* substitutional Hf at a lattice site 0.7 Å below the stepped Rh(211) surface: BEEF-vdW on rescaled rev-vdW-DF2 geometries (remark: the same calculation in rev-vdW-DF2 missed its lab check on pure metals) substitution energy (Hf taken from solid Hf, Rh returned to solid Rh) -2.70 eV, segregation energy (from the like site 4.5 Å deep, negative if this site is favored) -0.39 eV
* single Ni_Si defect 0.5 Å beneath the Si-terminated t-MoSi2(112) surface: RPBE on rescaled rev-vdW-DF2 geometries (remark: the same calculation in rev-vdW-DF2 missed its lab check on pure metals; metastable, as a structure with a displaced host atom lies lower) substitution energy (Ni taken from ferromagnetic solid Ni, Si returned to solid Si) 0.16 eV, segregation energy (from the like site 4.4 Å deep, negative if this site is favored) -1.55 eV
* I in place of one Al atom 2.2 Å below the Al/Rh-terminated RhAl(110) surface: BEEF-vdW on rescaled rev-vdW-DF2 geometries (remark: the same calculation in rev-vdW-DF2 missed its lab check on pure metals) substitution energy (I taken from gaseous HI minus ½ H2, Al returned to solid Al) 5.35 eV, segregation energy (from the like site 4.3 Å deep, negative if this site is favored) -0.84 eV
* W in place of one Ti atom 1.0 Å below the Si-terminated C54-TiSi2(111) surface, axes a < b < c: r²SCAN+rVV10 on rescaled rev-vdW-DF2 geometries (remark: the same calculation in rev-vdW-DF2 missed its lab check on pure metals; the clean surface is partly reconstructed) substitution energy (W taken from solid W, Ti returned to solid Ti) 0.84 eV, segregation energy (from the like site 4.7 Å deep, negative if this site is favored) 0.02 eV
* amorphous W2N with one W atom replaced by V, averaged over sites: RPBE on r²SCAN geometries (remark: not checked against measurements; a learned potential made the glass) substitution energy (against bulk V and bulk W) -0.60 eV
* substitutional B at a top-layer Al site of the Al/Ni-terminated NiAl(110) surface: BEEF-vdW on rescaled rev-vdW-DF2 geometries (remark: the same calculation in rev-vdW-DF2 missed its lab check on pure metals) substitution energy (B taken from gaseous BH3 minus 3/2 H2, Al returned to solid Al) 1.27 eV, segregation energy (from the like site 4.2 Å deep, negative if this site is favored) -0.05 eV
* substitutional Mo at the Co site 0.2 Å below the Al/Co-terminated CoAl(110) surface: BEEF-vdW on rescaled rev-vdW-DF2 geometries (remark: the same calculation in rev-vdW-DF2 missed its lab check on pure metals) substitution energy (Mo taken from solid Mo, Co returned to ferromagnetic solid Co) 1.56 eV, segregation energy (from the like site 4.1 Å deep, negative if this site is favored) -0.71 eV
* Pt(111) with one Pt atom 2.3 Å below the surface replaced by F: r²SCAN+rVV10 on rescaled rev-vdW-DF2 geometries (remark: the same calculation in rev-vdW-DF2 missed its lab check on pure metals) substitution energy (F taken from gaseous HF minus ½ H2, Pt returned to solid Pt) 2.70 eV, segregation energy (from the like site 4.6 Å deep, negative if this site is favored) -0.16 eV
* substitutional O at the Ti site 0.4 Å below the Si/Ti-terminated TiSi(210) surface, axes b < c < a, O relaxes off the site: r²SCAN+rVV10 on rescaled rev-vdW-DF2 geometries (remark: the same calculation in rev-vdW-DF2 missed its lab check on pure metals; metastable, as the impurity lies over 1 eV lower away from the site) substitution energy (O taken from gaseous H2O minus H2, Ti returned to solid Ti) 2.02 eV, segregation energy (from the like site 5.1 Å deep, negative if this site is favored) -1.51 eV
* Ag_Ti defect 1.3 Å beneath the Al-terminated (110) surface of Al3Ti, optimized geometry has Ag off its nominal site: r²SCAN+rVV10 on rescaled rev-vdW-DF2 geometries (remark: the same calculation in rev-vdW-DF2 missed its lab check on pure metals) substitution energy (Ag taken from solid Ag, Ti returned to solid Ti) 1.79 eV, segregation energy (from the like site 4.0 Å deep, negative if this site is favored) 0.06 eV
* Mo in place of one Ir atom 4.6 Å below the stepped Ir(211) surface: r²SCAN+rVV10 on rescaled rev-vdW-DF2 geometries (remark: the same calculation in rev-vdW-DF2 missed its lab check on pure metals) substitution energy (Mo taken from solid Mo, Ir returned to solid Ir) -1.14 eV
* C-substituted IrSi(011) (Si-terminated, one Si → C, site depth 2.7 Å), cell edges b₀ < a₀ < c₀, C sits off the site in the optimized structure: RPBE on rescaled rev-vdW-DF2 geometries (remark: the same calculation in rev-vdW-DF2 missed its lab check on pure metals) substitution energy (C taken from gaseous CH4 minus 2 H2, Si returned to solid Si) 4.68 eV, segregation energy (from the like site 4.5 Å deep, negative if this site is favored) -0.67 eV
* Ge substituting for one W atom at a depth of 3.1 Å in Si-terminated tetragonal WSi2(112): r²SCAN+rVV10 on rescaled rev-vdW-DF2 geometries (remark: the same calculation in rev-vdW-DF2 missed its lab check on pure metals; metastable, as a structure with a displaced host atom lies lower) substitution energy (Ge taken from solid Ge, W returned to solid W) 3.84 eV, segregation energy (from the like site 5.1 Å deep, negative if this site is favored) -0.67 eV
* P-substituted Al3Ta(110) (Al-terminated, one Al → P, site depth 4.0 Å): r²SCAN+rVV10 on rescaled rev-vdW-DF2 geometries (remark: the same calculation in rev-vdW-DF2 missed its lab check on pure metals) substitution energy (P taken from gaseous PH3 minus 3/2 H2, Al returned to solid Al) 0.41 eV
* single In-for-Co substitution 3.0 Å under the mixed Co–Si termination of CoSi(100): BEEF-vdW on rescaled rev-vdW-DF2 geometries (remark: the same calculation in rev-vdW-DF2 missed its lab check on pure metals; the clean slab may be magnetic; metastable, as a structure with a displaced host atom lies over 1 eV lower) substitution energy (In taken from gaseous InH3 minus 3/2 H2, Co returned to ferromagnetic solid Co) 1.80 eV
* Si_W substitutional defect in amorphous W4N, averaged over sites: RPBE on r²SCAN geometries (remark: not checked against measurements; a learned potential made the glass) substitution energy (against bulk Si and bulk W) -0.42 eV
* As in place of one Ru atom 2.2 Å below the Ru/Si-terminated CsCl-type RuSi(110) surface: BEEF-vdW on rescaled rev-vdW-DF2 geometries (remark: the same calculation in rev-vdW-DF2 missed its lab check on pure metals; metastable, as a structure with a displaced host atom lies lower) substitution energy (As taken from gaseous AsH3 minus 3/2 H2, Ru returned to solid Ru) 3.01 eV, segregation energy (from the like site 4.2 Å deep, negative if this site is favored) -0.69 eV
* single Zr-for-Ni substitution 0.3 Å under the mixed Ni–Si termination of NiSi(111), cell edges b₀ < a₀ < c₀, Zr sits off the site in the optimized structure: BEEF-vdW on rescaled rev-vdW-DF2 geometries (remark: the same calculation in rev-vdW-DF2 missed its lab check on pure metals; a host atom moved far off its site) substitution energy (Zr taken from solid Zr, Ni returned to ferromagnetic solid Ni) -0.30 eV
* Ir_Ti substitutional defect in amorphous TiSi, averaged over sites: RPBE on r²SCAN geometries (remark: not checked against measurements; a learned potential made the glass) substitution energy (against bulk Ir and bulk Ti) -0.04 eV
* substitutional Hf at the Sc site 0.2 Å below the Al/Sc-terminated Al3Sc(111) surface: BEEF-vdW on rescaled rev-vdW-DF2 geometries (remark: the same calculation in rev-vdW-DF2 missed its lab check on pure metals) substitution energy (Hf taken from solid Hf, Sc returned to solid Sc) 0.13 eV, segregation energy (from the like site 4.9 Å deep, negative if this site is favored) -0.01 eV
* Mo(110) with one Mo atom 4.4 Å below the surface replaced by Zn: r²SCAN+rVV10 on rescaled rev-vdW-DF2 geometries (remark: the same calculation in rev-vdW-DF2 missed its lab check on pure metals) substitution energy (Zn taken from solid Zn, Mo returned to solid Mo) 0.51 eV
* Al-terminated RuAl(100) slab with one Cl atom substituted for Al in its uppermost atomic plane: BEEF-vdW on rescaled rev-vdW-DF2 geometries (remark: the same calculation in rev-vdW-DF2 missed its lab check on pure metals; metastable, as the impurity lies over 1 eV lower away from the site) substitution energy (Cl taken from gaseous HCl minus ½ H2, Al returned to solid Al) 2.41 eV, segregation energy (from the like site 5.8 Å deep, negative if this site is favored) -2.75 eV
* Hf-substituted PtSi(011) (Si-terminated, one Si → Hf, site depth 3.1 Å), indexed with b < a < c: rev-vdW-DF2 (remark: this method missed its lab check on pure metals) substitution energy (Hf taken from solid Hf, Si returned to solid Si) -0.27 eV, segregation energy (from the like site 5.1 Å deep, negative if this site is favored) -0.45 eV
* Ti-substituted ScSi(010) (Sc-terminated, one Sc → Ti, site depth 2.6 Å), axes c < a < b: RPBE on rescaled rev-vdW-DF2 geometries (remark: the same calculation in rev-vdW-DF2 missed its lab check on pure metals) substitution energy (Ti taken from solid Ti, Sc returned to solid Sc) 0.43 eV, segregation energy (from the like site 4.8 Å deep, negative if this site is favored) 0.01 eV
* Rh_Ti substitutional defect in amorphous Ti35Al15N50, averaged over sites: PBEsol on r²SCAN geometries (remark: not checked against measurements; a learned potential made the glass) substitution energy (against bulk Rh and bulk Ti) 3.11 eV
* Mo in place of one Ti atom in the top plane of the Ti(0001) surface: BEEF-vdW on rescaled rev-vdW-DF2 geometries (remark: the same calculation in rev-vdW-DF2 missed its lab check on pure metals; magnetic, but relaxed without spin) substitution energy (Mo taken from solid Mo, Ti returned to solid Ti) 0.23 eV
* Cu(111) with one Cu atom 4.1 Å below the surface replaced by As: rev-vdW-DF2 (remark: this method missed its lab check on pure metals) substitution energy (As taken from gaseous AsH3 minus 3/2 H2, Cu returned to solid Cu) -0.53 eV
* one Ti atom in Pd(100) (substitutional site, top surface layer): RPBE on rescaled rev-vdW-DF2 geometries (remark: the same calculation in rev-vdW-DF2 missed its lab check on pure metals) substitution energy (Ti taken from solid Ti, Pd returned to solid Pd) -2.43 eV, segregation energy (from the like site 3.9 Å deep, negative if this site is favored) 0.79 eV
* B_Co defect 0.7 Å beneath the Si-terminated (111) surface of CoSi2: rev-vdW-DF2 (remark: this method missed its lab check on pure metals; the thin clean slab is slightly more stable with its upper planes slid) substitution energy (B taken from gaseous BH3 minus 3/2 H2, Co returned to ferromagnetic solid Co) 0.33 eV, segregation energy (from the like site 3.8 Å deep, negative if this site is favored) -0.27 eV
* single Ti_Al defect 2.3 Å beneath the Al-terminated (001) surface of θ-CuAl2: BEEF-vdW on rescaled rev-vdW-DF2 geometries (remark: the same calculation in rev-vdW-DF2 missed its lab check on pure metals) substitution energy (Ti taken from solid Ti, Al returned to solid Al) -0.18 eV, segregation energy (from the like site 4.7 Å deep, negative if this site is favored) 0.14 eV
* substitutional Zr at the Ir site 0.3 Å below the Al/Ir-terminated IrAl(110) surface: rev-vdW-DF2 (remark: this method missed its lab check on pure metals) substitution energy (Zr taken from solid Zr, Ir returned to solid Ir) 0.09 eV, segregation energy (from the like site 4.4 Å deep, negative if this site is favored) -2.03 eV
* Ir on W's site in amorphous Ru46W28N26, mean over sites: PBEsol on r²SCAN geometries (remark: not checked against measurements; a learned potential made the glass; only 2 sites gave a value) substitution energy (against bulk Ir and bulk W) 1.27 eV